FeIr2Al8 (space group Immm)
functional: DFT (r2SCAN)
⟨q_Bader⟩(Fe): -1.67 e
⟨q_Bader⟩(Ir): -5.28 e
⟨q_Bader⟩(Al): 1.53 e

CaTi2SnO6 (space group Amm2)
functional: DFT (r2SCAN)
K/G: 1.80
vl: 6.04 km/s
S-wave velocity VS: 3.41 km/s
average acoustic velocity: 3.79 km/s
ΘD: 482 K
glass limit of κ_lat: 1.3 W/(m K)

Mg6PtGa (space group I4/mmm)
functional: DFT (r2SCAN)
spectral width of the hyperbolic regime: 0.00 eV
mean interband ε″ (800–2500 nm): 56

Dy2ReC2 (space group Pnma)
functional: DFT (r2SCAN)
B0: 132 GPa